We ran B2GP-PLYP-D3(BJ)//ωB97X-D3(BJ) on the gas-phase dissociative electron attachment e⁻ + SnMe3(NHtBu) → SnMe2(NHtBu) + CH3⁻ (remark: not checked against measurements) and found that its reaction threshold energy from thermochemistry at 0 K is 2.83 eV.
When the gas-phase dissociative ionization e⁻ + ReO3(OH) → ReO2(OH)⁺ + O + 2 e⁻ is calculated with ωB97M-V//ωB97X-D3(BJ) (remark: not checked against measurements), the reaction threshold energy from thermochemistry at 0 K is 15.21 eV.
When NH$_2$⁻ formation from gaseous HfCl$_3$(NH$_2$) by electron-induced ion-pair dissociation, leaving HfCl$_3$⁺ is calculated with r2SCAN-D4//ωB97X-D3(BJ) (remark: not checked against measurements), the reaction threshold energy from thermochemistry at 0 K is 11.74 eV.
We ran PBE0-D3(BJ)//ωB97X-D3(BJ) on the gas-phase ion-pair formation e⁻ + Zn(OH)(Me-amd) → Zn(OH)⁻ + Me-amd⁺ (rearranged) + e⁻ (Me-amd: N,N'-dimethylacetamidinato) (remark: not checked against measurements) and found that its reaction threshold energy from thermochemistry at 0 K is 10.23 eV.
When the gas-phase dissociative electron attachment e⁻ + AlMe2(OH) → AlMe(OH)⁻ + CH3 is calculated with r2SCAN-D4//ωB97X-D3(BJ) (remark: not checked against measurements), the reaction threshold energy from thermochemistry at 0 K is 2.35 eV.
When the gas-phase dissociative ionization e⁻ + MgClBr → MgCl + Br⁺ + 2 e⁻ is calculated with r2SCAN-D4//ωB97X-D3(BJ) (remark: not checked against measurements), the reaction threshold energy from thermochemistry at 0 K is 15.90 eV.
When the gas-phase EI fragmentation pathway GeH(NH$_2$) + e⁻ → [GeH]⁺ + NH$_2$ + 2e⁻ is calculated with ωB97M-V//ωB97X-D3(BJ) (remark: not checked against measurements), the reaction threshold energy from thermochemistry at 0 K is 11.42 eV.
We ran CCSD(T)//ωB97X-D3(BJ) on H⁺ fragment ion production via e⁻ + SiHI → SiI + H⁺ + 2e⁻ in the gas phase (remark: not checked against measurements) and found that its reaction threshold energy from thermochemistry at 0 K is 16.64 eV.
When the gas-phase dissociative ionization e⁻ + TeCl(OMe) → TeCl + OCH3⁺ (rearranged) + 2 e⁻ is calculated with CCSD(T)//ωB97X-D3(BJ) (remark: not checked against measurements), the reaction threshold energy from thermochemistry at 0 K is 9.44 eV.
We ran PBE0-D3(BJ)//ωB97X-D3(BJ) on the gas-phase EI fragmentation pathway CrO$_2$(OH) + e⁻ → [CrO$_2$]⁺ + OH + 2e⁻ (remark: not checked against measurements; the double hybrid and the other functionals disagree) and found that its reaction threshold energy from thermochemistry at 0 K is 13.72 eV.
When the gas-phase DEA pathway of Ni(CO)(PF$_3$) with Ni(CO)⁻ as the ionic fragment and PF$_3$ as the neutral fragment is calculated with B2GP-PLYP-D3(BJ)//ωB97X-D3(BJ) (remark: not checked against measurements), the reaction threshold energy from thermochemistry at 0 K is 1.08 eV.
We ran B2GP-PLYP-D3(BJ)//ωB97X-D3(BJ) on the gas-phase dissociative electron attachment e⁻ + PH2(SMe) → PH2⁻ + SMe (remark: not checked against measurements) and found that its reaction threshold energy from thermochemistry at 0 K is 1.53 eV.